monoclinic AgInSeTe(010) surface in Cc, 8.8 Å thick layer by r2SCAN => surface energy σ 0.30 J m-2
rhombohedral MgCoO3(0001) surface in R-3, 18.0 Å thick layer by r2SCAN+rVV10 (remark: doubtful: it includes the strain energy of another functional's geometry) => surface energy σ 1.26 J m-2
monoclinic BaCF(010) surface in C2/m, 6.5 Å thick layer by PET-MAD-S 1.6 (machine-learned potential) => surface energy σ 0.59 J m-2
tetragonal SrRh2Zn2(100) surface in I4/mmm, 6.4 Å thick layer by PBEsol => surface energy σ 1.31 J m-2
trigonal FeCoNi2(11-20) surface in P-3m1, 3.7 Å thick layer by r2SCAN => surface energy σ 2.43 J m-2
tetragonal Sr4CaO5(001) surface in I4/m, 7.6 Å thick layer by r2SCAN => surface energy σ 0.64 J m-2
Mg3PtAu2 in P4/mmm, (110) surface, 4.5 Å film by PBEsol => surface energy σ 1.09 J m-2
rhombohedral Mg4Cu2Zn(0001) surface in R-3m, 21.1 Å thick layer by N12 => surface energy σ 1.03 J m-2
orthorhombic KLi2Sb(100) surface in Pmmn, 14.2 Å thick layer by r2SCAN+rVV10 (remark: doubtful: it includes the strain energy of another functional's geometry) => surface energy σ 0.59 J m-2
orthorhombic CdZnS2(100) surface in Pna21, 10.2 Å thick layer by vdW-DF2 (remark: doubtful: it includes the strain energy of another functional's geometry) => surface energy σ 0.44 J m-2
orthorhombic Mg2CdS2Se(100) surface in Cmc21, 18.5 Å thick layer by HSE06 => surface energy σ 0.55 J m-2
HfInSe2 in R3m, (11-20) surface, 5.4 Å film by HSE06 (remark: doubtful: it includes the strain energy of another functional's geometry) => surface energy σ 0.51 J m-2
hexagonal LaZnSi(11-20) surface in P-6m2, 23.0 Å thick layer by rev-vdW-DF2 (remark: doubtful: it includes the strain energy of another functional's geometry) => surface energy σ 1.43 J m-2
monoclinic Au5Zn2(001) surface in C2/c, 3.7 Å thick layer by SevenNet-0 (machine-learned potential) => surface energy σ 0.81 J m-2
RhSn in P63/mmc, (11-20) surface, 7.8 Å film by PET-OMAD-S (machine-learned potential) => surface energy σ 1.43 J m-2
orthorhombic Pt3Ni4(010) surface in Immm, 5.4 Å thick layer by MEAM (force field) => surface energy σ 2.01 J m-2
orthorhombic NbW4Mo(100) surface in Cmm2, 9.5 Å thick layer by r2SCAN+SOC (remark: doubtful: it includes the strain energy of another functional's geometry) => surface energy σ 3.90 J m-2
Zr2SbP in P63/mmc, (11-20) surface, 7.6 Å film by SevenNet-l3i5 (machine-learned potential) => surface energy σ 1.42 J m-2
PdCu3 in P63/mmc, (0001) surface, 8.4 Å film by BEEF-vdW (remark: doubtful: it includes the strain energy of another functional's geometry) => surface energy σ 1.26 J m-2
orthorhombic NaO(010) surface in Immm, 19.4 Å thick layer by r2SCAN+rVV10 => surface energy σ 0.67 J m-2
tetragonal HfGe2BiO8(100) surface in I-4m2, 10.2 Å thick layer by r2SCAN => surface energy σ 0.79 J m-2
tetragonal Hf4TiN5(110) surface in I4/m, 10.0 Å thick layer by PBEsol => surface energy σ 2.52 J m-2
In5Cl3I2 in C2/m, (100) surface, 19.0 Å film by WC (remark: doubtful: it includes the strain energy of another functional's geometry) => surface energy σ 0.10 J m-2
orthorhombic HfMoGe(100) surface in Pnma, 7.0 Å thick layer by vdW-DF2 (remark: doubtful: it includes the strain energy of another functional's geometry) => surface energy σ 2.31 J m-2
CaIr2SiGe in P4/nmm, (100) surface, 8.3 Å film by HSE06 (remark: doubtful: it includes the strain energy of another functional's geometry) => surface energy σ 1.40 J m-2
Pt7Ag5 in P2/m, (100) surface, 5.9 Å film by BLYP (remark: doubtful: it includes the strain energy of another functional's geometry) => surface energy σ 1.05 J m-2
La4HfAs5 in I4, (110) surface, 13.3 Å film by r2SCAN => surface energy σ 0.99 J m-2
tetragonal SrLa2(110) surface in I4/mmm, 5.3 Å thick layer by MACE-MPA-0 (machine-learned potential) => surface energy σ 0.51 J m-2
CaZrO3 in R3c, (11-20) surface, 11.3 Å film by r2SCAN => surface energy σ 1.36 J m-2
cubic Hf2FeCu(110) surface in Fm-3m, 6.7 Å thick layer by PBEsol => surface energy σ 1.96 J m-2
tetragonal CaAu4Cd2(100) surface in I4/mmm, 7.1 Å thick layer by r2SCAN+SOC (remark: doubtful: it includes the strain energy of another functional's geometry) => surface energy σ 1.01 J m-2
orthorhombic Au4CuGa(010) surface in Cmmm, 5.4 Å thick layer by HSE06 (remark: doubtful: it includes the strain energy of another functional's geometry) => surface energy σ 0.84 J m-2